## ordered Al0.5Ga0.5P0.5As0.5 [P3m1, No. 156], periodic 3/3 multilayer
MACE-MPA-0 (machine-learned potential) results
V/N: 22.1 Å³/atom